Task: estimate the r²SCAN result for CrRh9Pt2 (space group P4/mmm).
Answer: shear modulus 144 GPa, Young's modulus 364 GPa, Poisson ratio 0.27, density 13.6 g/cm³, hydrostatic bulk modulus 262 GPa and universal anisotropy index 0.32

Q: What does r²SCAN give for tetragonal LaIrSiP (space group #129)?
A: The states at the Fermi level per eV per atom of its element (La 5d) is 0.36, the states at the Fermi level per eV per atom of its element (La 4f) is 0.090, the states at the Fermi level per eV per atom of its element (Ir 5d) is 0.26, the states at the Fermi level per eV per atom of its element (Si 3p) is 0.15 and the states at the Fermi level per eV per atom of its element (P 3p) is 0.25.